Computed values

Task: estimate the detailed balance with unit sticking on r2SCAN+rVV10//rev-vdW-DF2 result for CH<sub>3</sub>F* on Al-terminated θ-CuAl<sub>2</sub>(001) (remark: the same calculation in rev-vdW-DF2 missed its lab check on binding energies).
Answer: log10 of the rate constant for desorption in s⁻¹ at 200 °C 11.7, log10 of the rate constant for desorption in s⁻¹ at 300 °C 12.1 and log10 of the rate constant for desorption in s⁻¹ at 400 °C 12.3

Task: estimate the detailed balance with unit sticking on optB88-vdW//rev-vdW-DF2 result for AlCpCl2 adsorbed on Al-terminated Al3Ti(110) (remark: the same calculation in rev-vdW-DF2 missed its lab check on binding energies).
Answer: log10 of the rate constant for desorption in s⁻¹ at 200 °C -4.9, log10 of the rate constant for desorption in s⁻¹ at 300 °C -1.0 and log10 of the rate constant for desorption in s⁻¹ at 400 °C 1.7

Task: estimate the detailed balance with unit sticking on r2SCAN+rVV10//rev-vdW-DF2 result for the HF/Rh(211) adsorption system (remark: the same calculation in rev-vdW-DF2 missed its lab check on binding energies; the slab's lower magnetic state isn't used).
Answer: log10 of the rate constant for desorption in s⁻¹ at 200 °C 9.5, log10 of the rate constant for desorption in s⁻¹ at 300 °C 10.3 and log10 of the rate constant for desorption in s⁻¹ at 400 °C 10.8

Task: estimate the detailed balance with unit sticking on r2SCAN+rVV10//rev-vdW-DF2 result for cyclo[CH2CH2CH2CHCH] adsorbed on Si-terminated Mo3Si(110) (remark: the same calculation in rev-vdW-DF2 missed its lab check on binding energies).
Answer: log10 of the rate constant for desorption in s⁻¹ at 200 °C 8.8, log10 of the rate constant for desorption in s⁻¹ at 300 °C 10.4 and log10 of the rate constant for desorption in s⁻¹ at 400 °C 11.4

Task: estimate the detailed balance with unit sticking on r2SCAN+rVV10//rev-vdW-DF2 result for MoI<sub>3</sub>(ads) on Mo<sub>5</sub>Si<sub>3</sub>(110) with Si termination (remark: the same calculation in rev-vdW-DF2 missed its lab check on binding energies).
Answer: log10 of the rate constant for desorption in s⁻¹ at 200 °C -40.7, log10 of the rate constant for desorption in s⁻¹ at 300 °C -30.3 and log10 of the rate constant for desorption in s⁻¹ at 400 °C -23.0

Task: estimate the detailed balance with unit sticking on optB88-vdW//rev-vdW-DF2 result for CH3CCH adsorbed on Si-terminated NiSi2(111) (remark: the same calculation in rev-vdW-DF2 missed its lab check on binding energies).
Answer: log10 of the rate constant for desorption in s⁻¹ at 200 °C -0.3, log10 of the rate constant for desorption in s⁻¹ at 300 °C 2.8 and log10 of the rate constant for desorption in s⁻¹ at 400 °C 5.0

Task: estimate the detailed balance with unit sticking on rev-vdW-DF2 result for CH3NCH2 adsorbed on Al/Rh-terminated RhAl(110) (remark: this method missed its lab check on binding energies).
Answer: log10 of the rate constant for desorption in s⁻¹ at 200 °C 4.5, log10 of the rate constant for desorption in s⁻¹ at 300 °C 6.8 and log10 of the rate constant for desorption in s⁻¹ at 400 °C 8.4

Task: estimate the detailed balance with unit sticking on r2SCAN+rVV10//rev-vdW-DF2 result for MoOI adsorbed on tetragonal MoSi<sub>2</sub>(110) with mixed Mo/Si termination (remark: the same calculation in rev-vdW-DF2 missed its lab check on binding energies).
Answer: log10 of the rate constant for desorption in s⁻¹ at 200 °C -39.3, log10 of the rate constant for desorption in s⁻¹ at 300 °C -29.2 and log10 of the rate constant for desorption in s⁻¹ at 400 °C -22.1

Q: What does detailed balance with unit sticking on optB88-vdW//rev-vdW-DF2 give for SiH4 adsorbed on Ru/Si-terminated CsCl-type RuSi(110) (remark: the same calculation in rev-vdW-DF2 missed its lab check on binding energies; some starts fell apart, so it may be short-lived)?
A: The log10 of the rate constant for desorption in s⁻¹ at 200 °C is 1.7, the log10 of the rate constant for desorption in s⁻¹ at 300 °C is 4.2 and the log10 of the rate constant for desorption in s⁻¹ at 400 °C is 5.9.

Q: What does detailed balance with unit sticking on rev-vdW-DF2 give for WF<sub>5</sub>* on Si-terminated t-WSi<sub>2</sub>(112) (remark: this method missed its lab check on binding energies; some starts fell apart, so it may be short-lived)?
A: The log10 of the rate constant for desorption in s⁻¹ at 200 °C is -6.4, the log10 of the rate constant for desorption in s⁻¹ at 300 °C is -2.1 and the log10 of the rate constant for desorption in s⁻¹ at 400 °C is 0.9.

Q: What does detailed balance with unit sticking on r2SCAN+rVV10//rev-vdW-DF2 give for the CH<sub>3</sub>C(CH<sub>3</sub>)O/Ru(0001) adsorption system (remark: the same calculation in rev-vdW-DF2 missed its lab check on binding energies)?
A: The log10 of the rate constant for desorption in s⁻¹ at 200 °C is 4.6, the log10 of the rate constant for desorption in s⁻¹ at 300 °C is 7.0 and the log10 of the rate constant for desorption in s⁻¹ at 400 °C is 8.6.

Q: What does detailed balance with unit sticking on optB88-vdW//rev-vdW-DF2 give for Al(N(CH3)2)2(dmap) adsorbed on Al/Ni-terminated NiAl(110) (dmap: 1-dimethylamino-2-propoxide) (remark: the same calculation in rev-vdW-DF2 missed its lab check on binding energies)?
A: The log10 of the rate constant for desorption in s⁻¹ at 200 °C is -6.5, the log10 of the rate constant for desorption in s⁻¹ at 300 °C is -1.7 and the log10 of the rate constant for desorption in s⁻¹ at 400 °C is 1.6.

Q: What does detailed balance with unit sticking on optB88-vdW//rev-vdW-DF2 give for adsorbed CH<sub>3</sub>NCH<sub>2</sub> on β-phase Mo<sub>2</sub>N(001) with a mixed Mo–N termination (remark: the same calculation in rev-vdW-DF2 missed its lab check on binding energies)?
A: The log10 of the rate constant for desorption in s⁻¹ at 200 °C is -7.8, the log10 of the rate constant for desorption in s⁻¹ at 300 °C is -3.3 and the log10 of the rate constant for desorption in s⁻¹ at 400 °C is -0.2.

Q: What does detailed balance with unit sticking on rev-vdW-DF2 give for TiI4 on N/Ti-terminated TiN(100) (remark: this method missed its lab check on binding energies; an adsorbed state has a lower form, perhaps behind a barrier)?
A: The log10 of the rate constant for desorption in s⁻¹ at 200 °C is -2.7, the log10 of the rate constant for desorption in s⁻¹ at 300 °C is 0.7 and the log10 of the rate constant for desorption in s⁻¹ at 400 °C is 3.0.

Task: estimate the detailed balance with unit sticking on rev-vdW-DF2 result for SiI3N(CH3)2 adsorbed on Si-terminated ZrSi2(021) (axes c < a < b) (remark: this method missed its lab check on binding energies; some starts fell apart, so it may be short-lived).
Answer: log10 of the rate constant for desorption in s⁻¹ at 200 °C 7.5, log10 of the rate constant for desorption in s⁻¹ at 300 °C 9.3 and log10 of the rate constant for desorption in s⁻¹ at 400 °C 10.5

Q: What does detailed balance with unit sticking on RPBE//rev-vdW-DF2 give for the CoF<sub>2</sub>/Co(0001) adsorption system (remark: the same calculation in rev-vdW-DF2 missed its lab check on binding energies)?
A: The log10 of the rate constant for desorption in s⁻¹ at 200 °C is -0.6, the log10 of the rate constant for desorption in s⁻¹ at 300 °C is 2.4 and the log10 of the rate constant for desorption in s⁻¹ at 400 °C is 4.5.

Q: What does detailed balance with unit sticking on rev-vdW-DF2 give for AlH<sub>2</sub>(acac) adsorbed on Al/Sc-terminated Al<sub>3</sub>Sc(111) (acac: acetylacetonate) (remark: this method missed its lab check on binding energies)?
A: The log10 of the rate constant for desorption in s⁻¹ at 200 °C is 0.8, the log10 of the rate constant for desorption in s⁻¹ at 300 °C is 4.0 and the log10 of the rate constant for desorption in s⁻¹ at 400 °C is 6.3.

Q: What does detailed balance with unit sticking on rev-vdW-DF2 give for I2(ads) on NbSi<sub>2</sub>(10-12) with Si termination (remark: this method missed its lab check on binding energies; some starts fell apart, so it may be short-lived)?
A: The log10 of the rate constant for desorption in s⁻¹ at 200 °C is 8.0, the log10 of the rate constant for desorption in s⁻¹ at 300 °C is 9.2 and the log10 of the rate constant for desorption in s⁻¹ at 400 °C is 10.0.

Task: estimate the detailed balance with unit sticking on r2SCAN+rVV10//rev-vdW-DF2 result for chd adsorbed on Al-terminated γ-TiAl(110) (chd: 1,3-cyclohexadiene) (remark: the same calculation in rev-vdW-DF2 missed its lab check on binding energies; the slab's lower magnetic state isn't used).
Answer: log10 of the rate constant for desorption in s⁻¹ at 200 °C 9.4, log10 of the rate constant for desorption in s⁻¹ at 300 °C 10.5 and log10 of the rate constant for desorption in s⁻¹ at 400 °C 11.2

Q: What does detailed balance with unit sticking on RPBE//rev-vdW-DF2 give for the WI<sub>3</sub>/W(110) adsorption system (remark: the same calculation in rev-vdW-DF2 missed its lab check on binding energies; a bond is so stretched that an adsorbate may be little more than its pieces; some starts fell apart, so it may be short-lived)?
A: The log10 of the rate constant for desorption in s⁻¹ at 200 °C is -39.7, the log10 of the rate constant for desorption in s⁻¹ at 300 °C is -29.6 and the log10 of the rate constant for desorption in s⁻¹ at 400 °C is -22.5.

Task: estimate the detailed balance with unit sticking on rev-vdW-DF2 result for cyclo[CH(SiH<sub>3</sub>)CHCHCHCH](ads) on RhSi(011) (Si-terminated, MnP prototype, b < a < c) (remark: this method missed its lab check on binding energies; a pose with a barely broken bond is lower; some starts fell apart, so it may be short-lived).
Answer: log10 of the rate constant for desorption in s⁻¹ at 200 °C 0.2, log10 of the rate constant for desorption in s⁻¹ at 300 °C 3.6 and log10 of the rate constant for desorption in s⁻¹ at 400 °C 5.9

Q: What does detailed balance with unit sticking on optB88-vdW//rev-vdW-DF2 give for CH<sub>3</sub>CCH/CoSi<sub>2</sub>(110) with mixed Co/Si termination (remark: the same calculation in rev-vdW-DF2 missed its lab check on binding energies)?
A: The log10 of the rate constant for desorption in s⁻¹ at 200 °C is -7.3, the log10 of the rate constant for desorption in s⁻¹ at 300 °C is -2.9 and the log10 of the rate constant for desorption in s⁻¹ at 400 °C is 0.1.

Q: What does detailed balance with unit sticking on optB88-vdW//rev-vdW-DF2 give for SiH4 adsorbed on Si-terminated TaSi2(10-12) (remark: the same calculation in rev-vdW-DF2 missed its lab check on binding energies; some starts fell apart, so it may be short-lived)?
A: The log10 of the rate constant for desorption in s⁻¹ at 200 °C is 9.6, the log10 of the rate constant for desorption in s⁻¹ at 300 °C is 10.8 and the log10 of the rate constant for desorption in s⁻¹ at 400 °C is 11.5.

Task: estimate the detailed balance with unit sticking on rev-vdW-DF2 result for HI adsorbed on Al/Co-terminated CoAl(110) (remark: this method missed its lab check on binding energies).
Answer: log10 of the rate constant for desorption in s⁻¹ at 200 °C 8.3, log10 of the rate constant for desorption in s⁻¹ at 300 °C 9.4 and log10 of the rate constant for desorption in s⁻¹ at 400 °C 10.1

Task: estimate the detailed balance with unit sticking on r2SCAN+rVV10//rev-vdW-DF2 result for Ni(dmap)2 adsorbed on Ni/Si-terminated NiSi(111) (dmap: 1-dimethylamino-2-propoxide) (remark: the same calculation in rev-vdW-DF2 missed its lab check on binding energies; some starts fell apart, so it may be short-lived).
Answer: log10 of the rate constant for desorption in s⁻¹ at 200 °C -13.0, log10 of the rate constant for desorption in s⁻¹ at 300 °C -7.5 and log10 of the rate constant for desorption in s⁻¹ at 400 °C -3.7

Q: What does detailed balance with unit sticking on rev-vdW-DF2 give for HF(ads) on RuAl(100) with Al termination (remark: this method missed its lab check on binding energies; some starts fell apart, so it may be short-lived)?
A: The log10 of the rate constant for desorption in s⁻¹ at 200 °C is 10.9, the log10 of the rate constant for desorption in s⁻¹ at 300 °C is 11.4 and the log10 of the rate constant for desorption in s⁻¹ at 400 °C is 11.8.

Task: estimate the detailed balance with unit sticking on rev-vdW-DF2 result for the Ir(CH<sub>2</sub>CHCH<sub>2</sub>)<sub>3</sub>/Ir(211) adsorption system (remark: this method missed its lab check on binding energies).
Answer: log10 of the rate constant for desorption in s⁻¹ at 200 °C -39.9, log10 of the rate constant for desorption in s⁻¹ at 300 °C -29.6 and log10 of the rate constant for desorption in s⁻¹ at 400 °C -22.4

Q: What does detailed balance with unit sticking on RPBE//rev-vdW-DF2 give for I2 adsorbed on Al-terminated Al3Ta(110) (remark: the same calculation in rev-vdW-DF2 missed its lab check on binding energies; some starts fell apart, so it may be short-lived)?
A: The log10 of the rate constant for desorption in s⁻¹ at 200 °C is 5.0, the log10 of the rate constant for desorption in s⁻¹ at 300 °C is 6.7 and the log10 of the rate constant for desorption in s⁻¹ at 400 °C is 8.0.

Q: What does detailed balance with unit sticking on r2SCAN+rVV10//rev-vdW-DF2 give for Si3H8 adsorbed on Si/Ti-terminated Ti5Si3(0001) (remark: the same calculation in rev-vdW-DF2 missed its lab check on binding energies; run without spin, with rev-vdW-DF2's change with spin added; the program warned about an electronic state)?
A: The log10 of the rate constant for desorption in s⁻¹ at 200 °C is -10.8, the log10 of the rate constant for desorption in s⁻¹ at 300 °C is -5.8 and the log10 of the rate constant for desorption in s⁻¹ at 400 °C is -2.3.

Q: What does detailed balance with unit sticking on RPBE//rev-vdW-DF2 give for CH<sub>3</sub>OH on the Si-terminated IrSi(011) surface (axes b < a < c) (remark: the same calculation in rev-vdW-DF2 missed its lab check on binding energies)?
A: The log10 of the rate constant for desorption in s⁻¹ at 200 °C is 13.0, the log10 of the rate constant for desorption in s⁻¹ at 300 °C is 13.5 and the log10 of the rate constant for desorption in s⁻¹ at 400 °C is 13.9.

Q: What does detailed balance with unit sticking on rev-vdW-DF2 give for SiBr<sub>3</sub>N(CH<sub>3</sub>)<sub>2</sub> adsorbed on the Si-terminated TiSi(210) surface (b < c < a) (remark: this method missed its lab check on binding energies)?
A: The log10 of the rate constant for desorption in s⁻¹ at 200 °C is 7.5, the log10 of the rate constant for desorption in s⁻¹ at 300 °C is 9.3 and the log10 of the rate constant for desorption in s⁻¹ at 400 °C is 10.5.

Task: estimate the detailed balance with unit sticking on rev-vdW-DF2 result for SiH<sub>3</sub>CH<sub>2</sub>CHCH<sub>2</sub> on the Si-terminated PtSi(011) surface (axes b < a < c) (remark: this method missed its lab check on binding energies).
Answer: log10 of the rate constant for desorption in s⁻¹ at 200 °C 0.9, log10 of the rate constant for desorption in s⁻¹ at 300 °C 3.9 and log10 of the rate constant for desorption in s⁻¹ at 400 °C 6.0